Ga6SeTe8 [P3m1], constrained to the Sb6SeTe8 lattice by LDA → near-Fermi-level density of states (DOS, window half-width ≈ 0.4 eV) 0.480 states/eV per atom